First-principles data

Q: What does LDA give for orthorhombic AuY₂ (space group Pnma, orthorhombic) (remark: doubtful: it includes the strain energy of another functional's geometry)?
A: The formation energy per atom is -0.6 eV atom⁻¹.

Q: What does rigid-ion Morse (force field) give for orthorhombic ZrFe₂SrO₆ (space group Pmn2₁, orthorhombic) (remark: not the ground state; without LO-TO splitting)?
A: The ω_max(Γ) is 802 cm⁻¹.

Q: What does vdW-DF2 give for a (010)-oriented orthorhombic CuSc₃ surface (space group Immm, orthorhombic) (4.8 Å thick film)?
A: The DOS within ~0.2 eV of EF is 2.029 states/eV per atom.

Q: What does r2SCAN give for trigonal Bi₃Sc₉C₂N (space group P-3m1, trigonal)?
A: The theoretical density is 6.344 g/cm^3, the mean nearest-neighbour (NN) spacing is 2.452 Å, the lattice parameter along the a axis is 6.415 Å, the unit-cell parameter c is 7.855 Å, the average distance d_avg from N to the 6 nearest atoms is 2.257 Å and the average distance d_avg from C to the 6 nearest atoms is 2.273 Å.